Computed values

crystal & space group & functional & remark & mixing enthalpy with respect to P-3m1 Ge2SSe3 and P-3m1 Ge2TeSe3 [meV per atom] \\
\hline
Ge4TeSSe6 & P3m1, #156 & LDA & doubtful: the cell and its end members may not have kept one structure & 6.530 \\